Si: silicon with 1 Al and 1 F added, in charge state +1, structure 054cb9; PBEsol; energy referenced to the starting point: -0.49 eV